Calculated properties

polar Pca2₁ HfO2 containing Gd on 6.25% of cation sites together with compensating O-site vacancies on 1.56% of O sites, epitaxially strained to the (001) plane of the polar phase at -3% biaxial strain, in its own lowest-energy orientation, single Hf30Gd2O63 SQS | r²SCAN+rVV10 | mean atomic charge of Gd from Bader analysis 2.19 e | mean atomic charge of Hf from Bader analysis 2.72 e | mean atomic charge of O from Bader analysis -1.36 e